Calculated properties

When the N(i)–Ge(Si) center in silicon (Si) (charge -1, C1 symmetry, atom: the defect's N, with 2 Si as neighbours) is calculated with DFT-r2SCAN, the maximum eigenvalue of the atom's 3×3 on-site Hessian block (all other atoms frozen) is 62.2 eV/Å², the on-site force constant along the intermediate principal axis (all other atoms fixed) is 6.44 eV/Å² and the lowest eigenvalue of the single-atom Hessian (all other atoms frozen) is 0.74 eV/Å².
When the O(i)–Ge(Si) center in α-quartz silica (charge -1, C1 symmetry, atom: the defect's O, with 1 Si, 1 Ge and 1 O as neighbours) is calculated with DFT-r2SCAN, the maximum eigenvalue of the atom's 3×3 on-site Hessian block (all other atoms frozen) is 21.5 eV/Å², the on-site force constant along the intermediate principal axis (all other atoms fixed) is 19.3 eV/Å² and the lowest eigenvalue of the single-atom Hessian (all other atoms frozen) is 4.62 eV/Å².